HISS gives ScMnGe (Pnma, #62) (remark: not the ground state) a mean density of states in a window of roughly ±0.4 eV centred on E_F of 0.317 states/eV per atom, a spin polarization near the Fermi level of -76.22 %, a maximum local spin moment of 4.298 Bohr magnetons and an energy relative to the P-62m phase of -0.01 meV/atom.
HISS predicts that C6H8N10O10 (P-1) has an electron effective mass m* of 4.18 m0.
GW (G₀W₀@PBE) predicts that ScTaO4 (P21) (+4.5% shear strain between [100] and [010]) has a theoretical VBM–CBM gap of 4.61 eV.
LDA predicts that PbCa3S4 (Cmmm, #65) (remark: doubtful: it includes the strain energy of another functional's geometry) has a formation energy per atom of -1.88 eV atom⁻¹.
PBEsol predicts that Pb2SnHf3O9 (P4/mmm) has a formation energy per atom of -2.60 eV atom⁻¹.
r2SCAN gives Ba2SiSSe3 (P21/m, #11) a formation energy per atom of -1.74 eV atom⁻¹.
PBEsol gives SrFe2Se4 (I4/m, #87) ((001) biaxial strain, ε = +0.8%) a V/N of 21.5 Å³/atom.
HISS gives BaMgAl3 (I-4m2, #119) a lowest q = 0 optical phonon frequency ν_opt (minus sign if imaginary) of 112.8 cm⁻¹.
MS1 gives Hf3C2 (P4/mbm, #127) (in the unit cell of Hf3B2) a mean density of states in a window of roughly ±0.2 eV centred on E_F of 0.718 states/eV per atom.
Stillinger-Weber (force field) predicts that Cd5Hg3S8 (P3m1) has a lowest q = 0 optical phonon frequency ν_opt (minus sign if imaginary) of 26.66 cm⁻¹.
SevenNet-0 (machine-learned potential) gives Ru3PtNi2 (Cmmm, #65) a lowest q = 0 optical phonon frequency ν_opt (minus sign if imaginary) of 13.69 cm⁻¹.
r2SCAN gives Fe5RhPt2 (P3m1, #156) a V/N of 13.5 Å³/atom.